- V_O near the orthorhombic HfO₂(100)/amorphous SiO₂ interface, interface 1, 5.8 Å deep in orthorhombic HfO₂, Hf coordination 3: HSE (remark: one site in one model; this method missed its lab check) frozen-geometry +2 → +1 transition level above the valence-band top of orthorhombic HfO₂ 4.92 eV, E_rel (q: +2 → +1, after the vertical transition) 1.25 eV, frozen-geometry +1 → +2 transition level above the valence-band top of orthorhombic HfO₂ 2.40 eV, E_rel (q: +1 → +2, after the vertical transition) 1.26 eV, 1D configuration coordinate offset ΔQ, charge states +2/+1 4.5 amu^½ Å